At the SevenNet-l3i5 (machine-learned potential) level, TlAgO2 (R-3m, #166) shows a bulk modulus of 93 GPa. According to DFT-PBEsol, Au5Pd4Sc (P-1, #2) has a bulk modulus of 176 GPa.